First-principles data

compound	symmetry	system	method	D(E) averaged from about 0.2 eV below to about 0.2 eV above EF [states/eV per atom]
Pt2NiAl3	P-4m2	at 12 GPa	LAK	0.449